Relaxed structures from a DFT study of these cases:
- tetrakis(dimethylamido)hafnium adsorbed on a full inhibitor layer of butanethiol (bound by BuSH → C4H9S* + H*; 0.8 per nm²) on bare amorphous HfO2
- the reaction Hf(NMe2)4 → Hf(NMe2)3* + NMe2* (Hf(NMe2)4 = tetrakis(dimethylamido)hafnium) at a full inhibitor layer of butanethiol (bound by BuSH → C4H9S* + H*; 0.8 per nm²) on bare amorphous HfO2
- the reaction [C4H9S]* + Hf(NMe2)4 → NMe2* + [C4H9S]Hf(NMe2)3 (Hf(NMe2)4 = tetrakis(dimethylamido)hafnium) at a full inhibitor layer of butanethiol (bound by BuSH → C4H9S* + H*; 0.8 per nm²) on bare amorphous HfO2

They can include metastable forms and reference structures, such as a clean host or a free molecule. Learned potentials proposed many of the starting structures, and made any amorphous part.

A slab (C12H40Hf29N4O59S), relaxed in r2SCAN+rVV10 with the first 49 atoms held:
145
Lattice="11.0452 0 0 -0.3012 10.8186 0 0 0 30" pbc="T T F"
H 3.936 6.808 6
O 4.147 7.473 6.655
H 0.503 1.544 7.021
H 2.618 3.776 7.005
O 1.034 0.885 7.479
O 1.971 3.436 7.627
H 6.892 8.544 7.691
O 1.544 9.102 7.87
O 9.528 8.735 8.066
Hf 3.057 7.979 8.209
H 4.377 10.627 8.22
O 2.018 6.307 8.3
O 4.565 9.685 8.312
O 6.901 8.257 8.61
Hf -0.088 9.996 8.559
O 10.165 4.413 8.75
Hf 2.333 1.742 8.914
O 4.261 1.958 8.916
Hf 1.026 4.792 8.981
H 6.879 6.044 8.958
O 9.872 0.572 9.287
O 6.962 5.309 9.578
O 7.571 2.533 9.751
Hf 8.725 8.243 9.782
O 1.72 0.124 9.932
Hf 5.617 9.168 10.042
O 1.548 3.061 10.13
Hf 8.717 4.309 10.109
O 3.958 7.954 10.117
Hf 5.618 2.347 10.356
O 9.403 6.454 10.389
O 10.53 9.066 10.431
O 5.564 0.263 10.567
Hf 8.797 1.012 10.78
O 7.66 9.826 10.836
O 0.983 5.385 10.872
O 5.046 4.194 10.951
O 6.887 7.56 10.973
O 9.74 2.813 11.216
Hf 6.206 5.764 11.69
O 1.466 8.172 11.661
Hf 0.733 10.249 11.7
Hf -0.152 6.857 11.828
Hf 0.517 3.438 11.92
O 7.726 4.499 11.956
O 4.279 2.079 12.061
O 6.846 1.814 12.203
Hf 3.387 7.977 12.179
O 5.192 9.052 12.168
O 9.931 0.177 12.291
O 4.164 6.135 12.334
O 0.974 1.489 12.355
O 10.309 5.042 12.596
O 2.819 10.229 12.572
Hf 5.121 0.288 12.664
Hf 3.936 3.96 12.742
Hf 7.386 8.703 12.732
O 9.406 8.084 12.807
O 1.995 4.125 13.172
O 6.764 6.874 13.419
O 6.688 10.435 13.543
Hf 7.437 3.122 13.631
O 5.737 4.395 13.666
O 0.47 9.913 13.699
O 0.458 6.896 13.913
Hf 10.753 1.053 13.996
O 3.064 8.159 14.225
O -0.05 3.116 14.267
O 8.745 1.669 14.376
O 4.51 0.178 14.624
O 3.765 2.947 14.574
Hf 10.424 5.159 14.569
O 8.417 4.696 14.662
Hf 10.28 8.536 14.766
Hf 2.274 10.118 14.758
O 7.97 8.643 14.91
O 1.568 1.179 15.037
Hf 1.892 3.206 15.212
Hf 7.602 6.496 15.187
Hf 7.733 10.73 15.197
O 6.317 2.519 15.326
O 3.544 5.439 15.381
O 9.739 10.449 15.418
Hf 2.118 6.842 15.466
Hf 5.056 4.23 15.738
O 1.004 5.066 15.721
O 9.588 6.766 15.661
O 1.032 8.68 15.809
Hf 5.137 1.119 16.329
O 6.333 5.655 16.356
O 6.771 0.066 16.628
O 3.257 0.032 16.788
H -0.029 1.388 16.943
O 4.224 2.912 17.108
H 10.33 3.026 17.064
N 1.377 2.903 17.446
H 2.934 10.106 17.417
C 0.023 2.326 17.492
H 0.51 10.517 17.664
S 2.821 7.588 17.761
H 0.523 4.81 17.881
H 4.237 5.634 17.926
H 5.746 7.667 17.943
H 2.238 4.687 18.244
C 1.296 4.139 18.264
H 10.751 2.129 18.525
H 8.139 7.21 18.451
N 5.092 0.987 18.606
Hf 3.035 1.836 18.628
H 6.192 2.808 18.594
C 4.061 6.506 18.561
C 0.595 10.292 18.726
H 7.17 1.337 18.772
H 6.505 5.371 18.829
H 0.821 9.223 18.808
C 5.376 7.203 18.863
H 4.183 9.798 18.913
H 5.931 10.063 18.919
C 6.222 1.815 19.049
C 4.968 10.491 19.218
H 10.657 10.466 19.193
H 1.047 3.905 19.305
N 1.925 0.279 19.366
C 6.446 6.279 19.437
H 3.604 6.142 19.483
C 7.812 6.952 19.464
H 5.195 8.013 19.573
H 8.578 6.305 19.898
H 4.924 3.938 19.982
H 7.787 7.879 20.043
H 6.216 1.944 20.138
H 4.947 10.558 20.315
N 3.17 2.846 20.389
H 6.164 5.971 20.449
H 2.241 9.515 20.617
C 1.896 10.557 20.69
C 4.215 3.763 20.789
H 1.308 2.168 21.105
H 3.794 4.737 21.074
H 2.968 0.315 21.204
H 0.993 10.559 21.32
C 2.123 2.831 21.394
H 1.707 3.84 21.536
H 4.775 3.392 21.662
H 2.505 2.5 22.371

A slab (C12H40Hf29N4O59S), relaxed in r2SCAN+rVV10 with the first 49 atoms held:
145
Lattice="11.0452 0 0 -0.3012 10.8186 0 0 0 30" pbc="T T F"
H 3.936 6.808 6
O 4.147 7.473 6.655
H 0.503 1.544 7.021
H 2.618 3.776 7.005
O 1.034 0.885 7.479
O 1.971 3.436 7.627
H 6.892 8.544 7.691
O 1.544 9.102 7.87
O 9.528 8.735 8.066
Hf 3.057 7.979 8.209
H 4.377 10.627 8.22
O 2.018 6.307 8.3
O 4.565 9.685 8.312
O 6.901 8.257 8.61
Hf -0.088 9.996 8.559
O 10.165 4.413 8.75
Hf 2.333 1.742 8.914
O 4.261 1.958 8.916
Hf 1.026 4.792 8.981
H 6.879 6.044 8.958
O 9.872 0.572 9.287
O 6.962 5.309 9.578
O 7.571 2.533 9.751
Hf 8.725 8.243 9.782
O 1.72 0.124 9.932
Hf 5.617 9.168 10.042
O 1.548 3.061 10.13
Hf 8.717 4.309 10.109
O 3.958 7.954 10.117
Hf 5.618 2.347 10.356
O 9.403 6.454 10.389
O 10.53 9.066 10.431
O 5.564 0.263 10.567
Hf 8.797 1.012 10.78
O 7.66 9.826 10.836
O 0.983 5.385 10.872
O 5.046 4.194 10.951
O 6.887 7.56 10.973
O 9.74 2.813 11.216
Hf 6.206 5.764 11.69
O 1.466 8.172 11.661
Hf 0.733 10.249 11.7
Hf -0.152 6.857 11.828
Hf 0.517 3.438 11.92
O 7.726 4.499 11.956
O 4.279 2.079 12.061
O 6.846 1.814 12.203
Hf 3.387 7.977 12.179
O 5.192 9.052 12.168
O 9.959 0.191 12.27
O 4.158 6.129 12.339
O 1.001 1.497 12.402
O 10.312 5.036 12.595
O 2.797 10.195 12.578
Hf 5.185 0.31 12.707
Hf 3.952 3.959 12.747
O 9.412 8.082 12.792
Hf 7.387 8.726 12.76
O 1.999 4.143 13.182
O 6.758 6.885 13.425
Hf 7.478 3.104 13.605
O 6.717 10.469 13.567
O 5.738 4.402 13.675
O 0.432 9.904 13.681
O 0.457 6.895 13.916
Hf 10.731 1.036 14.021
O 3.073 8.114 14.216
O -0.05 3.11 14.279
O 8.768 1.658 14.36
O 3.738 2.999 14.614
Hf 10.424 5.17 14.57
Hf 2.238 10.065 14.632
O 4.358 0.234 14.653
O 8.419 4.7 14.657
Hf 10.249 8.518 14.76
O 8.03 8.629 14.893
O 6.281 2.376 15.103
O 1.577 1.134 15.153
Hf 1.87 3.213 15.187
Hf 7.59 6.494 15.195
Hf 7.714 10.732 15.347
O 9.744 10.433 15.443
Hf 2.153 6.847 15.507
O 3.567 5.408 15.623
O 0.998 5.083 15.734
O 9.586 6.752 15.675
Hf 5.097 4.147 15.766
O 1.05 8.687 15.783
O 6.042 10.084 16.194
Hf 5.383 0.954 16.303
O 6.36 5.592 16.367
H 8.3 3.066 16.514
H -0.048 1.87 17.048
N 7.513 1.216 17.186
O 4.594 2.761 17.237
H 10.644 3.602 17.29
C 7.994 2.575 17.436
N 1.642 3.094 17.484
H 1.09 0.095 17.587
C 0.216 2.758 17.625
O 3.983 0.251 17.695
S 2.906 7.849 17.712
H 5.852 8.099 17.662
H 7.228 3.205 17.913
H 4.494 6.05 17.94
H 3.472 10.124 17.866
H 1.18 5.116 17.973
H 8.849 2.563 18.118
H 2.874 4.685 18.199
H 8.299 7.903 18.244
C 1.851 4.318 18.293
H 6.948 10.262 18.307
C 7.638 0.451 18.438
C 4.272 6.943 18.525
Hf 3.13 1.934 18.603
C 0.645 10.678 18.647
H -0.038 2.558 18.672
C 5.542 7.766 18.658
H 8.687 0.382 18.761
H 6.747 6.003 18.826
H 0.878 9.613 18.769
H 10.62 10.817 18.866
H 5.334 8.68 19.23
H 7.087 0.923 19.264
C 6.662 6.972 19.328
C 8.006 7.687 19.279
H 1.634 4.127 19.355
N 1.781 0.689 19.504
H 3.912 6.628 19.51
H 5.915 2.716 19.574
H 8.802 7.085 19.722
H 7.974 8.641 19.81
N 3.935 2.768 20.268
C 5.34 3.085 20.424
H 6.392 6.764 20.37
H 5.501 4.173 20.477
C 1.656 0.26 20.883
H 1.569 10.005 20.98
H 0.635 0.419 21.264
H 5.757 2.641 21.339
H 2.096 3.075 21.25
C 3.154 3.33 21.349
H 3.236 4.428 21.378
H 2.351 0.8 21.525
H 3.489 2.952 22.326

A slab (C12H40Hf29N4O59S), relaxed in r2SCAN+rVV10 with the first 49 atoms held:
145
Lattice="11.0452 0 0 -0.3012 10.8186 0 0 0 30" pbc="T T F"
H 3.936 6.808 6
O 4.147 7.473 6.655
H 0.503 1.544 7.021
H 2.618 3.776 7.005
O 1.034 0.885 7.479
O 1.971 3.436 7.627
H 6.892 8.544 7.691
O 1.544 9.102 7.87
O 9.528 8.735 8.066
Hf 3.057 7.979 8.209
H 4.377 10.627 8.22
O 2.018 6.307 8.3
O 4.565 9.685 8.312
O 6.901 8.257 8.61
Hf -0.088 9.996 8.559
O 10.165 4.413 8.75
Hf 2.333 1.742 8.914
O 4.261 1.958 8.916
Hf 1.026 4.792 8.981
H 6.879 6.044 8.958
O 9.872 0.572 9.287
O 6.962 5.309 9.578
O 7.571 2.533 9.751
Hf 8.725 8.243 9.782
O 1.72 0.124 9.932
Hf 5.617 9.168 10.042
O 1.548 3.061 10.13
Hf 8.717 4.309 10.109
O 3.958 7.954 10.117
Hf 5.618 2.347 10.356
O 9.403 6.454 10.389
O 10.53 9.066 10.431
O 5.564 0.263 10.567
Hf 8.797 1.012 10.78
O 7.66 9.826 10.836
O 0.983 5.385 10.872
O 5.046 4.194 10.951
O 6.887 7.56 10.973
O 9.74 2.813 11.216
Hf 6.206 5.764 11.69
O 1.466 8.172 11.661
Hf 0.733 10.249 11.7
Hf -0.152 6.857 11.828
Hf 0.517 3.438 11.92
O 7.726 4.499 11.956
O 4.279 2.079 12.061
O 6.846 1.814 12.203
Hf 3.387 7.977 12.179
O 5.192 9.052 12.168
O 9.954 0.193 12.273
O 4.16 6.129 12.338
O 0.998 1.497 12.401
O 10.312 5.037 12.598
O 2.791 10.192 12.575
Hf 5.193 0.311 12.702
Hf 3.947 3.96 12.74
O 9.412 8.083 12.794
Hf 7.387 8.728 12.764
O 1.996 4.155 13.18
O 6.76 6.885 13.426
Hf 7.477 3.102 13.603
O 6.719 10.469 13.576
O 5.736 4.399 13.675
O 0.428 9.902 13.682
O 0.456 6.892 13.922
Hf 10.728 1.036 14.022
O 3.068 8.108 14.218
O -0.05 3.111 14.278
O 8.766 1.661 14.37
O 4.364 0.224 14.629
O 3.734 2.99 14.595
Hf 10.419 5.168 14.576
Hf 2.234 10.071 14.636
O 8.413 4.7 14.659
Hf 10.242 8.519 14.761
O 8.026 8.63 14.9
O 1.575 1.134 15.145
O 6.266 2.35 15.077
Hf 1.871 3.215 15.184
Hf 7.581 6.492 15.199
O 9.74 10.433 15.448
Hf 7.711 10.738 15.365
Hf 2.139 6.841 15.502
O 3.551 5.386 15.624
O 9.578 6.751 15.676
Hf 5.088 4.131 15.752
O 0.985 5.082 15.756
O 1.045 8.685 15.785
O 6.041 10.08 16.215
Hf 5.363 0.945 16.282
O 6.343 5.584 16.36
H 8.214 3.108 16.512
H 0.029 1.783 17.121
N 7.486 1.238 17.192
O 4.567 2.722 17.202
H 10.684 3.522 17.232
C 7.957 2.599 17.438
O 3.817 0.138 17.518
N 1.695 3.061 17.458
C 0.272 2.718 17.629
S 2.873 7.843 17.717
H 5.81 8.158 17.678
H 3.387 9.986 17.705
H 0.819 10.461 17.735
H 4.496 6.079 17.918
H 7.196 3.199 17.964
H 8.843 2.593 18.082
H 2.937 4.665 18.087
H 1.217 5.023 18.148
C 1.96 4.237 18.306
H 8.266 8.033 18.3
H 6.778 10.363 18.397
C 7.446 0.564 18.499
Hf 3.128 1.785 18.544
C 4.254 6.956 18.52
H 0.018 2.594 18.688
C 5.506 7.8 18.667
H 10.821 0.014 18.819
H 6.767 6.073 18.785
C 0.539 10.553 18.787
H 8.441 0.531 18.966
H 6.787 1.106 19.199
H 0.634 9.553 19.232
C 6.64 7.017 19.323
C 7.957 7.783 19.321
H 5.28 8.698 19.257
H 1.911 3.974 19.382
N 1.663 0.709 19.485
H 3.899 6.62 19.499
H 4.708 4.264 19.597
H 8.763 7.203 19.775
H 7.869 8.723 19.871
N 4.215 2.305 20.177
C 4.873 3.57 20.422
H 6.363 6.758 20.351
H 5.962 3.442 20.523
C 1.229 0.842 20.861
H 0.166 1.126 20.916
H 4.05 0.368 20.98
C 4.525 1.327 21.203
H 5.608 1.158 21.281
H 4.513 4.047 21.346
H 1.808 1.606 21.381
H 1.032 10.716 21.414
H 4.173 1.65 22.193

A slab (C4H16Hf28O59S), relaxed in r2SCAN+rVV10 with the first 49 atoms held:
108
Lattice="11.0452 0 0 -0.3012 10.8186 0 0 0 27.5" pbc="T T F"
H 3.936 6.808 6
O 4.147 7.473 6.655
H 0.503 1.544 7.021
H 2.618 3.776 7.005
O 1.034 0.885 7.479
O 1.971 3.436 7.627
H 6.892 8.544 7.691
O 1.544 9.102 7.869
O 9.528 8.735 8.066
Hf 3.057 7.979 8.209
H 4.377 10.627 8.22
O 2.018 6.307 8.3
O 4.565 9.685 8.312
O 6.901 8.257 8.61
Hf -0.088 9.996 8.559
O 10.165 4.413 8.75
Hf 2.333 1.742 8.914
O 4.261 1.958 8.916
Hf 1.026 4.792 8.981
H 6.879 6.044 8.958
O 9.872 0.572 9.287
O 6.962 5.309 9.578
O 7.571 2.533 9.751
Hf 8.725 8.243 9.782
O 1.72 0.124 9.932
Hf 5.617 9.168 10.042
O 1.548 3.061 10.13
Hf 8.717 4.309 10.109
O 3.958 7.954 10.117
Hf 5.618 2.347 10.356
O 9.403 6.454 10.389
O 10.53 9.066 10.431
O 5.564 0.263 10.567
Hf 8.797 1.012 10.78
O 7.66 9.826 10.836
O 0.983 5.385 10.872
O 5.046 4.194 10.951
O 6.887 7.56 10.973
O 9.74 2.813 11.215
Hf 6.206 5.764 11.69
O 1.466 8.172 11.661
Hf 0.733 10.249 11.7
Hf -0.152 6.857 11.828
Hf 0.517 3.438 11.92
O 7.726 4.499 11.956
O 4.279 2.079 12.061
O 6.846 1.814 12.203
Hf 3.387 7.977 12.179
O 5.192 9.052 12.168
O 9.947 0.195 12.283
O 4.163 6.131 12.328
O 1.001 1.496 12.375
Hf 5.139 0.294 12.649
O 10.314 5.052 12.605
O 2.812 10.182 12.55
Hf 3.998 3.959 12.739
O 9.409 8.09 12.825
Hf 7.384 8.716 12.752
O 2.029 4.13 13.162
O 6.766 6.886 13.417
Hf 7.459 3.114 13.624
O 5.756 4.419 13.641
O 6.669 10.447 13.585
O 0.462 9.938 13.72
O 0.469 6.852 13.949
Hf 10.75 1.046 14.024
O -0.063 3.129 14.175
O 3.056 8.126 14.26
O 8.754 1.661 14.399
O 4.423 0.273 14.53
O 3.797 2.917 14.569
Hf 10.392 5.162 14.596
O 8.4 4.709 14.676
Hf 10.262 8.553 14.793
Hf 2.279 10.076 14.766
O 7.919 8.666 14.935
Hf 1.909 3.28 15.023
O 1.549 1.251 15.122
O 6.301 2.461 15.181
Hf 7.579 6.524 15.204
Hf 7.668 10.769 15.269
O 3.453 5.315 15.412
O 9.685 10.451 15.426
Hf 2.093 6.802 15.508
O 9.57 6.781 15.66
Hf 5.09 4.196 15.765
O 0.938 4.939 15.828
O 0.992 8.655 15.805
Hf 5.006 1.149 16.249
O 6.302 5.68 16.353
O 6.659 0.182 16.697
O 3.144 10.558 16.7
O 4.54 2.87 17.134
H 5.486 7.984 17.355
H 2.976 9.88 17.382
H 7.959 8.163 17.652
S 2.621 7.565 17.813
H 4.364 5.892 18.103
C 5.303 7.811 18.422
C 4.13 6.854 18.56
C 7.782 8.163 18.737
H 6.754 6.271 18.783
H 5.029 8.787 18.841
H 7.626 9.206 19.022
C 6.576 7.305 19.09
H 8.696 7.808 19.212
H 3.902 6.667 19.612
H 6.44 7.291 20.176

A slab (C4H16Hf28O59S), relaxed in r2SCAN+rVV10 with the first 49 atoms held:
108
Lattice="11.0452 0 0 -0.3012 10.8186 0 0 0 27.5" pbc="T T F"
H 3.936 6.808 6
O 4.147 7.473 6.655
H 0.503 1.544 7.021
H 2.618 3.776 7.005
O 1.034 0.885 7.479
O 1.971 3.436 7.627
H 6.892 8.544 7.691
O 1.544 9.102 7.869
O 9.528 8.735 8.066
Hf 3.057 7.979 8.209
H 4.377 10.627 8.22
O 2.018 6.307 8.3
O 4.565 9.685 8.312
O 6.901 8.257 8.61
Hf -0.088 9.996 8.559
O 10.165 4.413 8.75
Hf 2.333 1.742 8.914
O 4.261 1.958 8.916
Hf 1.026 4.792 8.981
H 6.879 6.044 8.958
O 9.872 0.572 9.287
O 6.962 5.309 9.578
O 7.571 2.533 9.751
Hf 8.725 8.243 9.782
O 1.72 0.124 9.932
Hf 5.617 9.168 10.042
O 1.548 3.061 10.13
Hf 8.717 4.309 10.109
O 3.958 7.954 10.117
Hf 5.618 2.347 10.356
O 9.403 6.454 10.389
O 10.53 9.066 10.431
O 5.564 0.263 10.567
Hf 8.797 1.012 10.78
O 7.66 9.826 10.836
O 0.983 5.385 10.872
O 5.046 4.194 10.951
O 6.887 7.56 10.973
O 9.74 2.813 11.215
Hf 6.206 5.764 11.69
O 1.466 8.172 11.661
Hf 0.733 10.249 11.7
Hf -0.152 6.857 11.828
Hf 0.517 3.438 11.92
O 7.726 4.499 11.956
O 4.279 2.079 12.061
O 6.846 1.814 12.203
Hf 3.387 7.977 12.179
O 5.192 9.052 12.168
O 9.943 0.186 12.287
O 4.167 6.134 12.318
O 0.992 1.489 12.372
O 2.809 10.193 12.549
Hf 5.139 0.29 12.645
O 10.317 5.052 12.609
Hf 7.389 8.719 12.748
Hf 4.014 3.959 12.756
O 9.414 8.09 12.837
O 2.042 4.088 13.145
O 6.771 6.892 13.414
Hf 7.472 3.129 13.618
O 5.771 4.434 13.636
O 6.682 10.447 13.577
O 0.472 9.927 13.728
O 0.464 6.853 13.948
Hf 10.748 1.046 14.023
O -0.065 3.129 14.17
O 3.058 8.134 14.248
O 8.748 1.659 14.403
O 4.464 0.194 14.543
O 3.829 2.847 14.587
Hf 10.394 5.158 14.6
O 8.402 4.719 14.684
Hf 10.272 8.549 14.799
Hf 2.287 10.073 14.763
O 7.93 8.665 14.946
Hf 1.928 3.274 15.009
O 1.534 1.249 15.115
O 6.323 2.551 15.205
O 3.436 5.268 15.21
Hf 7.582 6.538 15.202
Hf 7.67 10.764 15.268
O 9.696 10.448 15.434
Hf 2.099 6.785 15.482
O 9.58 6.785 15.676
Hf 5.084 4.261 15.767
O 0.949 4.926 15.815
O 1.028 8.636 15.833
Hf 5.005 1.248 16.186
O 6.279 5.751 16.358
O 6.645 0.244 16.658
O 3.099 10.701 16.688
O 4.51 2.936 17.124
H 2.581 10.619 17.494
S 3.041 6.98 17.735
H 1.552 8.834 18.096
C 2.169 8.22 18.756
H 3.937 9.427 18.885
H 1.497 7.674 19.42
H 2.32 0.089 19.543
C 3.155 9.062 19.558
H 3.661 8.424 20.289
C 2.493 10.238 20.276
H 3.573 0.016 20.761
H 0.603 9.317 20.847
C 1.452 9.823 21.31
H 1.064 10.688 21.85
H 1.887 9.139 22.041

A slab (C12H40Hf29N4O59S), relaxed in r2SCAN+rVV10 with the first 49 atoms held:
145
Lattice="11.0452 0 0 -0.3012 10.8186 0 0 0 30" pbc="T T F"
H 3.936 6.808 6
O 4.147 7.473 6.655
H 0.503 1.544 7.021
H 2.618 3.776 7.005
O 1.034 0.885 7.479
O 1.971 3.436 7.627
H 6.892 8.544 7.691
O 1.544 9.102 7.87
O 9.528 8.735 8.066
Hf 3.057 7.979 8.209
H 4.377 10.627 8.22
O 2.018 6.307 8.3
O 4.565 9.685 8.312
O 6.901 8.257 8.61
Hf -0.088 9.996 8.559
O 10.165 4.413 8.75
Hf 2.333 1.742 8.914
O 4.261 1.958 8.916
Hf 1.026 4.792 8.981
H 6.879 6.044 8.958
O 9.872 0.572 9.287
O 6.962 5.309 9.578
O 7.571 2.533 9.751
Hf 8.725 8.243 9.782
O 1.72 0.124 9.932
Hf 5.617 9.168 10.042
O 1.548 3.061 10.13
Hf 8.717 4.309 10.109
O 3.958 7.954 10.117
Hf 5.618 2.347 10.356
O 9.403 6.454 10.389
O 10.53 9.066 10.431
O 5.564 0.263 10.567
Hf 8.797 1.012 10.78
O 7.66 9.826 10.836
O 0.983 5.385 10.872
O 5.046 4.194 10.951
O 6.887 7.56 10.973
O 9.74 2.813 11.216
Hf 6.206 5.764 11.69
O 1.466 8.172 11.661
Hf 0.733 10.249 11.7
Hf -0.152 6.857 11.828
Hf 0.517 3.438 11.92
O 7.726 4.499 11.956
O 4.279 2.079 12.061
O 6.846 1.814 12.203
Hf 3.387 7.977 12.179
O 5.192 9.052 12.168
O 9.983 0.19 12.262
O 4.172 6.138 12.332
O 1.027 1.501 12.377
O 10.31 5.077 12.602
O 2.829 10.205 12.557
Hf 5.136 0.298 12.667
Hf 3.984 3.957 12.722
O 9.427 8.093 12.828
Hf 7.381 8.711 12.752
O 2.023 4.166 13.134
O 6.759 6.882 13.424
O 6.688 10.455 13.547
Hf 7.438 3.115 13.626
O 5.738 4.408 13.64
O 0.494 9.912 13.732
Hf 10.771 1.071 14.013
O 0.464 6.88 14.023
O -0.073 3.157 14.127
O 2.944 8.118 14.233
O 8.769 1.689 14.379
O 3.771 2.867 14.509
O 4.495 0.136 14.605
Hf 10.357 5.177 14.59
O 8.37 4.717 14.677
Hf 2.302 10.028 14.734
Hf 10.245 8.539 14.78
O 7.945 8.677 14.904
Hf 1.903 3.323 14.996
O 1.491 1.304 15.143
O 6.26 2.399 15.163
Hf 7.515 6.513 15.231
Hf 7.699 10.786 15.221
O 9.704 10.453 15.353
O 3.339 5.169 15.451
Hf 5.044 4.115 15.74
Hf 2.077 6.772 15.662
O 9.511 6.79 15.661
O 0.874 4.928 15.828
O 1.032 8.701 15.965
Hf 5.044 1.077 16.321
O 6.286 5.54 16.346
O 3.121 -0.001 16.728
O 6.793 0.235 16.706
S 4.234 8.09 16.803
H 2.369 0.598 16.875
O 4.503 2.807 17.124
H 7.151 7.724 17.306
H 9.933 0.357 17.621
H 10.808 5.703 17.76
N 1.585 6.809 17.817
H 10.603 7.452 17.829
H 9.792 9.434 17.901
H 4.901 10.139 18.031
H 0.627 1.849 18.085
H 1.955 4.738 18.125
C 0.174 6.624 18.187
C 6.651 8.039 18.239
H 6.671 9.128 18.2
H 3.384 5.771 18.257
H 5.222 6.441 18.27
C 5.217 7.528 18.262
C 10.068 10.42 18.291
H 8.397 5.826 18.446
Hf 1.922 9.104 18.385
N 0.452 10.577 18.394
C 2.319 5.715 18.472
H 4.84 0.966 18.736
C 1.035 1.119 18.813
H 2.108 1.297 18.911
C 4.607 10.683 18.928
H 4.736 7.895 19.172
H 6.933 5.417 19.331
H 0.078 6.581 19.275
H 9.562 10.544 19.263
C 7.823 6.048 19.351
C 7.479 7.531 19.42
H 8.405 8.111 19.472
N 3.391 10.148 19.453
H 2.18 5.744 19.555
H 5.458 10.593 19.622
H 0.571 1.362 19.782
H 8.429 5.749 20.208
H 6.936 7.748 20.347
N 1.345 8.423 20.25
H 10.456 9.229 20.404
H 3.206 7.481 20.585
H 3.53 0.993 20.748
C 3.186 10.711 20.779
C 0.144 8.695 21.001
C 2.268 7.701 21.1
H 2.216 10.428 21.179
H 10.715 7.764 21.358
H 1.845 6.746 21.452
H 3.967 10.387 21.483
H 0.351 9.299 21.903
H 2.52 8.282 22.002

A slab (C2H13Hf28NO59), relaxed in r2SCAN+rVV10 with the first 49 atoms held:
103
Lattice="11.0452 0 0 -0.3012 10.8186 0 0 0 30" pbc="T T F"
H 3.936 6.808 6
O 4.147 7.473 6.655
H 0.503 1.544 7.021
H 2.618 3.776 7.005
O 1.034 0.885 7.479
O 1.971 3.436 7.627
H 6.892 8.544 7.691
O 1.544 9.102 7.87
O 9.528 8.735 8.066
Hf 3.057 7.979 8.209
H 4.377 10.627 8.22
O 2.018 6.307 8.3
O 4.565 9.685 8.312
O 6.901 8.257 8.61
Hf -0.088 9.996 8.559
O 10.165 4.413 8.75
Hf 2.333 1.742 8.914
O 4.261 1.958 8.916
Hf 1.026 4.792 8.981
H 6.879 6.044 8.958
O 9.872 0.572 9.287
O 6.962 5.309 9.578
O 7.571 2.533 9.751
Hf 8.725 8.243 9.782
O 1.72 0.124 9.932
Hf 5.617 9.168 10.042
O 1.548 3.061 10.13
Hf 8.717 4.309 10.109
O 3.958 7.954 10.117
Hf 5.618 2.347 10.356
O 9.403 6.454 10.389
O 10.53 9.066 10.431
O 5.564 0.263 10.567
Hf 8.797 1.012 10.78
O 7.66 9.826 10.836
O 0.983 5.385 10.872
O 5.046 4.194 10.951
O 6.887 7.56 10.973
O 9.74 2.813 11.216
Hf 6.206 5.764 11.69
O 1.466 8.172 11.661
Hf 0.733 10.249 11.7
Hf -0.152 6.857 11.828
Hf 0.517 3.438 11.92
O 7.726 4.499 11.956
O 4.279 2.079 12.061
O 6.846 1.814 12.203
Hf 3.387 7.977 12.179
O 5.192 9.052 12.168
O 9.947 0.191 12.284
O 4.17 6.134 12.32
O 0.999 1.492 12.373
O 2.812 10.188 12.546
Hf 5.141 0.292 12.643
O 10.313 5.051 12.607
Hf 7.388 8.719 12.746
Hf 4.012 3.959 12.751
O 9.41 8.095 12.829
O 2.043 4.097 13.142
O 6.772 6.89 13.414
Hf 7.479 3.127 13.613
O 5.771 4.433 13.636
O 6.685 10.45 13.572
O 0.472 9.934 13.721
Hf 10.756 1.049 14.023
O 0.452 6.854 13.951
O -0.063 3.134 14.163
O 3.063 8.137 14.268
O 8.755 1.664 14.398
O 4.464 0.204 14.536
O 3.83 2.854 14.58
Hf 10.393 5.163 14.6
O 8.398 4.722 14.688
Hf 2.294 10.054 14.75
Hf 10.271 8.549 14.79
O 7.925 8.667 14.943
Hf 1.927 3.276 15.003
O 1.535 1.259 15.122
O 6.328 2.535 15.193
Hf 7.58 6.542 15.202
O 3.429 5.262 15.25
Hf 7.674 10.77 15.26
O 9.694 10.45 15.428
Hf 2.082 6.78 15.551
Hf 5.092 4.254 15.747
O 9.575 6.788 15.679
O 0.94 4.914 15.83
O 1.017 8.658 15.813
Hf 5.014 1.235 16.183
O 6.259 5.767 16.358
O 6.652 0.236 16.66
O 3.128 10.663 16.686
O 4.528 2.929 17.12
N 2.532 7.022 17.531
H 2.634 10.524 17.496
H 3.325 5.062 17.725
H 1.544 8.822 17.945
C 3.219 5.985 18.292
C 2.171 8.088 18.447
H 4.218 6.309 18.614
H 3.066 8.58 18.859
H 2.65 5.727 19.195
H 1.605 7.692 19.302

A molecule (C10H27HfN3S), relaxed in r2SCAN+rVV10:
42
C10H27HfN3S
C 4.584 -1.74 0.06
C 3.941 -0.36 -0.019
C 2.894 -0.224 -1.124
C 1.695 -1.14 -0.93
S 0.381 -0.862 -2.193
H 5.382 -1.762 0.804
H 3.861 -2.51 0.335
H 5.018 -2.023 -0.902
H 4.719 0.391 -0.186
H 3.48 -0.112 0.944
H 2.535 0.808 -1.164
H 3.345 -0.435 -2.099
H 1.302 -0.995 0.092
H 1.974 -2.192 -0.993
Hf -1 0.068 -0.412
C -3.237 2.084 -1.385
N -2.745 0.741 -1.181
C -3.733 -0.261 -1.535
H -4.142 2.277 -0.788
H -2.484 2.818 -1.095
H -3.499 2.262 -2.437
H -3.345 -1.27 -1.357
H -4.009 -0.199 -2.596
H -4.654 -0.151 -0.943
C -0.898 -2.63 1.253
N -1.41 -1.296 1.03
C -2.474 -0.964 1.96
H -0.133 -2.879 0.515
H -1.694 -3.385 1.172
H -0.454 -2.732 2.254
H -2.119 -0.975 3.001
H -2.868 0.038 1.759
H -3.314 -1.671 1.89
C 0.362 2.717 -0.452
N -0.07 1.652 0.432
C 0.269 1.915 1.813
H 0.13 2.478 -1.495
H -0.129 3.671 -0.209
H 1.448 2.882 -0.391
H -0.076 1.101 2.452
H 1.356 2.015 1.949
H -0.188 2.848 2.171
